DFT results

crystal	system	functional	remark	Hf 4f7/2 BE (vs. E_vac of the adsorbate-free surface, one-point calibration to experiment) [eV]
non-crystalline HfO2 carrying 6.7 OH per nm² of surface	surface Hf atom (bonded to 6 O and H, and to Si of the adsorbate; 1.6 Å below the adsorbate-free surface's top heavy atom) beside intact adsorbed SiH2, coverage 0.84 per nm²	HSE06 ΔSCF on r2SCAN+rVV10 geometries	its lab check passed, but had no case like this; one small patch, and a learned potential made the glass; its calibration, in a metal, may not carry over; at best metastable, as a reacted form is lower; a bond of the surface opens; less sure for a transition metal in a compound	20.01